## FeVO4 in I-4m2, tetragonal, zirconium dopant on a vanadium site (Zr_V), 1 in 4
EV93 results
remark: doubtful
net spin moment of the cell: 0.013 μB
largest spin moment on one atom: 3.637 μB

## Ba2TiO4 in P21/c, Gd substituting for Ti, 1 in 4
PBEsol results
net spin moment of the cell: 6 μB
largest spin moment on one atom: 6.732 μB